DFT results

formula	functional	remark	E_f (vs. CH4(g), H2(g)) [eV]
cyclo-C(CC)CCCCHCH_ads at the Ru(10-11) surface	rev-vdW-DF2	this method missed its lab check	8.99